r2SCAN+rVV10//rev-vdW-DF2 predicts that SiH₃ adsorbed on the Mo(321) surface with 1.8 preadsorbed acetylacetonate ligands per nm² (1.67 nm² cell, acac: acetylacetonate) (remark: the same calculation in rev-vdW-DF2 missed its lab check on clean surfaces; the layer has a lower arrangement that the search missed) has an E_form using SiH₄ gas and H₂ gas as references of -2.89 eV.
PBEsol on HSE06 geometries predicts that the Al–N complex (Al_Ge–N_O) in hexagonal germanium(IV) oxide (charge +1, spin 1/2, about C1 symmetry, nucleus: Ge with 4 O at 1.71 to 1.77 Å, 4.21 Å from the atom with the most spin) (remark: the sign means little, as η is near 1) has an e²qQ/h of ⁷³Ge of -21.5 MHz.
rev-vdW-DF2 predicts that subsurface interstitial H under the Pd(111) surface (the most weakly bound atom of an adsorbed layer of 10.1 H atoms/nm² (6 per cell), with the others left on the surface, most stable site up to 2.15 Å deep) has a H height above the topmost atoms of the clean surface of -0.84 angstrom, a nearest-neighbor H–Pd distance of 1.85 angstrom, a nearest-neighbor H–H distance between this atom and the rest of the layer of 3.27 angstrom and a Bader charge of the hydrogen atom of -0.01 e.
ωB97X-D3(BJ) gives the protonolysis reaction WOFI₃(g) + HI(g) → WOI₄(g) + HF(g) a S(TS) − S(separated reactants) at 298 K and 1 bar on the singlet spin surface of -161.0 J/(mol K) and a change in zero-point energy on going from the free reactants to the singlet transition state of -0.1 kJ/mol.
CCSD(T)//ωB97X-D3(BJ) predicts that the gas-phase dissociative ionization e⁻ + ZrF4(NCMe) → ZrF3(NCMe) + F⁺ + 2 e⁻ (NCMe: acetonitrile) (remark: not checked against measurements) has a reaction threshold energy from thermochemistry at 0 K of 23.79 eV.
detailed balance with unit sticking on rev-vdW-DF2 gives adsorbed CO₂ on the Al/Cu-terminated (001) facet of the η2 phase of CuAl (lattice parameters a > c > b) (remark: this method missed its lab check on binding energies) a log10(k_des/s⁻¹) at 200 °C of 0.3, a log10(k_des/s⁻¹) at 300 °C of 3.1 and a log10(k_des/s⁻¹) at 400 °C of 5.1.
PBEsol on HSE06 geometries gives the Fe–F complex (Fe_Ga–Fᵢ) in gallium mononitride (GaN) (charge -1, spin 5/2, about Cs symmetry, nucleus: Fe with 1 F at 1.95 Å and 4 N at 1.98 to 2.06 Å, part of the defect and with the most spin) (remark: transition-metal guests' couplings missed their lab check; the orbital term is left out, and may be large) an isotropic hyperfine constant a of iron-57 of -12.6 MHz and a ⁵⁷Fe dipolar hyperfine parameter A_dip (A∥ = A_iso + 2A_dip) of 0.16 MHz.
r²SCAN gives GaSb (F-43m) with 6.25% of the Ga atoms replaced by Ge (1.1×10²¹ cm⁻³) (periodic dopant array, charge state q = 0, cell fixed to the undoped r2SCAN+rVV10 lattice, no SOC) (remark: not checked against measurements) a Fermi energy measured from the bottom of the conduction band for rigid filling of the undoped host bands with as many electrons of 0.659 eV and a N(E_F) of the undoped host with rigid bands filled to the same electron concentration of 6.5e+21 per eV per cm³.
r2SCAN ΔSCF gives a metal with a share of the trapped electrons at an O vacancy (charge 0) in amorphous Ga-Zn oxide (Ga:Zn = 1:2) (remark: not checked against measurements; a learned potential made the glass; some sites include a lasting rearrangement of the glass) a mean Ga 2p core-level binding-energy shift over 27 Ga sites (relative to the Ga mean in the defect-free film) of -0.36 eV, a minimum Ga 2p core-level binding-energy shift over 27 Ga sites (relative to the Ga mean in the defect-free film) of -1.09 eV, a XPS binding-energy shift of Ga 2p from the gallium average in the defect-free film (highest value among 27 sites where the probed atom is Ga) of 0.07 eV, a 1-standard-deviation spread of the Ga 2p XPS chemical shift over the 27 sites at which that atom is gallium of 0.28 eV, a mean shift in Ga 2p core-electron binding energy (ΔCEBE) across the 24 sites whose first coordination shell is 3 O, measured from the Ga average in the defect-free film of -0.40 eV and a mean shift in Ga 2p core-electron binding energy (ΔCEBE) across the 3 sites whose first coordination shell is 4 O, measured from the Ga average in the defect-free film of -0.05 eV.
r²SCAN gives a near-interface interstitial O atom in the SiO₂-on-GaN(11̄00) stack (0.6 Å into the amorphous SiO2 from interface 1, bonded to 2 Si at charge 0, Fermi level at the VBM of GaN, against O2 molecules) (remark: one site in one model; the defect moves or rebonds away from this site; not checked against measurements) a ΔH_f (q = 0) of -1.42 eV.
DD-RSH-CAM predicts that an interstitial Cl atom (Clᵢ) in ferroelectric lithium metatantalate (remark: a lower state may be missing; the guest may have taken a host atom's site; a further charge may be stable; this method missed its lab check) has a q_max (stable charge states) of 5 e.
r2SCAN on r2SCAN+rVV10 geometries predicts that a Cl atom (in Cl4Ta; bonded to Ta, and to Hf of the surface) of the adsorbed product of the step O-H* + TaCl5 → O-TaCl4* + HCl on am-HfO₂ with a surface OH concentration of 6.7 per nm² (θ = 0.84 nm⁻²) (remark: one small patch, and a learned potential made the glass; the product may have lower forms) has a ground-state QTAIM charge of Cl of -0.63 e, a Bader charge of Cl with the core hole (hole charge included) of 0.04 e and a number of electrons gained by the adsorbate on core-hole formation from Bader analysis, which overestimates the charge transfer of 0.17.
r2SCAN+rVV10 predicts that the reaction O-Ta(NMe2)4* + NH3 → O-Ta(NH2)(NMe2)3* + HNMe2 (co-reactant's ligand exchange; following O-H* + Ta(NMe2)5 → O-Ta(NMe2)4* + HNMe2; the grafted Ta is bonded to one O of the surface) on α-cristobalite SiO2(101) with 4.9 single silanols per nm² (1.63 nm² cell) has an interatomic distance of the newly created Ta-N bond in the reaction product of 2.10 angstrom and an interatomic distance of the newly created H-O bond in the reaction product of 0.99 angstrom.
HISS + one-dimensional multiphonon theory with HSE06 coupling predicts that substitutional Re on the Al site (Re_Al) in alpha-aluminum(III) oxide (net magnetization 1 μB (q = +3), 2 μB (q = +2)) (remark: the carrier changes its orbital on the way; from an extrapolated curve; the repulsion is overstated; such values missed their lab check badly, and real capture can be far faster) has a hole capture cross-section σ_p at room temperature via direct multiphonon emission, defect charge q = +2 before capture of 1.5e-21 cm².
HSE06 ΔSCF on r2SCAN+rVV10 geometries predicts that an O atom (in C2H7InNO; bonded to H and In) of the adsorbed product of the step O-In(NMe2)2* + H2O → O-In(NMe2)(OH)* + HNMe2 (earlier: In(NMe2)3 monomer binds at O-H and loses NMe2 as HNMe2) on hydroxylated w-ZnO(0001) with a bridging OH coverage of 5.6 nm⁻² (θ = 0.92 nm⁻²) (remark: not checked against measurements; the slab has an unscreened polarization field; the product may have lower forms) has a ΔBE(O 1s) vs. gas-phase H₂O (reference O bonded to 2 H) of -5.82 eV.
optB88-vdW//rev-vdW-DF2 predicts that the reaction TiCl4* → TiCl3* + Cl* on Si/Ti-terminated Ti5Si3(0001) (remark: the same calculation in rev-vdW-DF2 missed its lab check; the program warned about an electronic state; it probably has a faster way to split) has an energy barrier for the surface reaction from the adsorbed initial state of 0.10 eV and a transition-state energy relative to the gas-phase reactant of -2.67 eV.
HSE predicts that substitutional Rh on the La site (Rh_La) in rhombohedral perovskite lanthanum aluminium oxide has a spectral width of the emission at room temperature (e⁻ capture, initial q = 0) of 0.83 eV.
r2SCAN+rVV10 predicts that a 4-layer stack of GaSe in AbbA CaaC AccA CbbC stacking (stacking sequence read from the bottom up, capital letters denote anions) has a fixed lattice constant (a = a_monolayer) of 3.751 angstrom.
HSE gives the N_O defect near the Al₂O₃-on-Al₀.₂₅Ga₀.₇₅N(0001) interface (interface 1 between Al₀.₂₅Ga₀.₇₅N (Ga face, (0001)) and amorphous Al₂O₃, 2.8 Å into the Al₂O₃, 4 Al nearest neighbours) (remark: one site in one model; shallow levels aren't counted; includes a wider rearrangement of the stack; a more oxidized form may be more stable; its depth differs with its charge) an energetically favoured charge state with E_F at the top of the Al₀.₂₅Ga₀.₇₅N valence band of 3 e and a favored charge state under n-type-limit conditions, E_F = E_C of Al₀.₂₅Ga₀.₇₅N of -1 e.
r2SCAN on HSE06 geometries predicts that substitutional Y on the Zr site (Y_Zr) in hafnium zirconate (HfZrO₄) (Pc) (polar orthorhombic phase, Hf and Zr in alternate (001) planes, charge 0, spin 1/2, about C1 symmetry, nucleus: Hf with 7 O at 2.05 to 2.21 Å, 2.16 Å from the atom with the most spin) (remark: a lower, rearranged state exists) has a Voronoi spin population of the atom of -0.016 electrons.
LAK with a full core hole on r2SCAN geometries predicts that an O atom (of a hydroxyl; neighbours Zn at 2.05 Å (which has 5 O), Zn at 2.06 Å (4 O), In at 2.37 Å (5 O); H at 0.966 Å; 0.97 Å from the defect) at interstitial H (charge +1; as a hydroxyl; nearest metals Zn at 2.5 Å, Zn at 2.6 Å, In at 2.8 Å, Zn at 2.8 Å and Zn at 2.9 Å) in amorphous InGaZnO_x (In/Ga/Zn molar ratio 1/1/2) (remark: such values missed their lab check; a learned potential made the glass) has an oxygen K-edge absorption threshold shift ΔE relative to the same atom in the absence of the defect of 1.56 eV and an O K-edge XAS spectral centroid relative to that of the same atom in the absence of the defect of 0.89 eV.
RPBE on r2SCAN geometries predicts that Mg in solid solution in hafnium(III) nitride (HfN) (Fm3̄m) (Δμ_i ≤ 0 and vacancy E_f ≥ 0 as the only bounds on the rich limits, no limits from other compounds) (remark: the same calculation in r2SCAN missed its lab check) has an equilibrium E_a for Hf-vacancy-assisted diffusion from the ground-state site, Hf-rich of 4.85 eV and a Q (V_Hf mechanism, equilibrium, N-rich, from the most stable site) of 4.09 eV.
PBEsol ΔSCF on r2SCAN geometries predicts that a Hf atom (bonded to 7 O at 2.02 to 2.55 Å and 1 Cl at 2.63 Å; bonded to the added Cl; 3.1 Å into the amorphous HfO2 from the electrode's outer plane) at Cl on O's site (1.9 Å into the amorphous HfO2 from the electrode's outer plane) in a stack of Ti₃AlC(001)/a-HfO₂/Ti₃AlC(001) stack (remark: atoms' shifts narrowly missed their lab check; one small model of the interface; the stack's own moments are left out; without the defect, a final state screened by an electron from the metal, up to 1 eV under the poorly screened one; a final state screened by an electron from the metal, up to 1 eV under the poorly screened one; the frozen core made Hf's shifts 21% too large in test molecules) has a Hf 4f core-level shift (CLS) referenced to the same atom in the defect-free cell of 0.20 eV, an initial-state component of the Hf 4f CLS vs. the same atom in the defect-free cell of 0.25 eV and a final-state term of ΔE_B(Hf 4f) relative to the same atom in the defect-free model of -0.05 eV.
DLPNO-CCSD(T)/CBS//B3LYP-D4 plus ωB97M-V/SMD solvation gives the reaction of aqueous HF with Si(SiH₃)₃-H (a cluster model of silicon) that breaks the Si-H bond (no-adduct direct mechanism, +1 explicit H2O, 1 M etchant) (remark: this method missed its lab check) a Gibbs free energy barrier at 25 °C (largest rise from the reactants or any preceding minimum) of 168.6 kJ/mol and a log10 of the reaction rate per bond in 1/s from the Eyring equation at 25 °C with 1 M etchant of -16.8.
HSE gives In on Si's site next to interstitial Co in diamond cubic Si (Fd-3m) (charge 0, spin 1, about C3v symmetry, nucleus: Si with 4 Si at 2.35 to 2.36 Å, 4.52 Å from the atom with the most spin, mean of 3 alike) (remark: the isotropic part lacks core polarization) a ²⁹Si isotropic hyperfine coupling constant of -3.94 MHz and an A_dip(²⁹Si) (A∥ = A_iso + 2A_dip) of -0.46 MHz.
r²SCAN gives a Ga atom (with a share of the trapped electrons; neighbours O at 1.83, 1.88 and 1.90 Å; nearest metal In at 2.95 Å; 2.68 Å from the defect) at an O vacancy holding one H (charge -1; as H on metal; the missing O was bonded to 4 In; nearest metals In at 2.1 Å, In at 2.2 Å, In at 2.3 Å, In at 2.4 Å and Ga at 2.7 Å) in amorphous indium-gallium oxide (2:1 In:Ga) (remark: such values missed their lab check; a learned potential made the glass; it may ionize in a larger cell; metals trap two of the electrons, and in HSE06 such forms are almost never as stable as charge +1) a gallium-71 quadrupolar coupling C_Q of 18.4 MHz and a quadrupolar asymmetry parameter η_Q of 0.09.
rev-vdW-DF2 gives the reaction Co(tmeda)Cl2* → Co(CH3N(CH2)CH2CH2N(CH3)CH3)Cl2* + H* on Co/Si-terminated CoSi(100) precovered with 2.6 N(CH3)2 per nm² (1.56 nm² cell, tmeda: tetramethylethylenediamine) (remark: this method missed its lab check on clean surfaces' barriers; the barrier may be far too high, as the path may not begin at the reactant's lowest pose; the clean surface was searched harder than the layer; it binds differently on the clean surface) a change in transition-state energy from the clean surface, with both energies relative to the gas of 1.86 eV.
GGA-PBEsol predicts that tetragonal MoSi₂(110) ∥ TiN(001) coincidence interface with S on an Mo site (one solute per 1.06 nm² of interface, lattice-matched at 6:12 surface cells with a 1.7° twist, mismatch strain of 2.7% and -3.8% taken up by TiN) (remark: the same calculation in r2SCAN missed its lab check; an idealized interface, with no sites tried inside the TiN) has a Rice-Wang change in work of separation per solute atom, solute on the MoSi₂ fracture surface (negative if embrittling) of -1.71 eV.
RPBE gives a single Au adatom on bare CoSi2(111), ending in a Si-Co-Si trilayer (adsorption only, no surface reaction) (remark: the same calculation in r2SCAN+rVV10 missed its lab check) a binding energy relative to the free atom (positive = bound) of 2.91 eV.
r2SCAN on HSE06 geometries predicts that Sc on Si's site next to Sc on Si's site in 4H-SiC (P63mc) (4H polytype, charge -1, spin 1/2, on the quasi-cubic site of Si and the quasi-cubic site of Si, about C1 symmetry) has a combined contribution of all carbon atoms to the net spin magnetisation of 0.86 electrons, a combined contribution of all scandium atoms to the net spin magnetisation of 0.13 electrons and a combined contribution of all silicon atoms to the net spin magnetisation of 0.02 electrons.
r²SCAN gives magnesium at the Σ9 (114)[11̄0] symmetric tilt grain boundary in fcc iridium (most stable site, solute coverage of 1 atom per 1.25 nm²) a shortest Mg-Ir distance from the solute of 2.67 angstrom, a q_Bader of the Mg solute of 1.66 e and a V_Vor(Mg solute) of 16.5 Å³.
r2SCAN + T-matrix and Boltzmann transport predicts that substitutional Gd on the Ga site (Gd_Ga) in beta-gallium sesquioxide (C2/m) (oct. Ga site, uncharged, defect conc. 1E20/cm³) (remark: this method missed its lab check; the longest shear waves are probably too slow) has a mean phonon-defect scattering rate τ⁻¹ at 1 THz from the force-constant perturbation V_K alone of 0.44 ns⁻¹.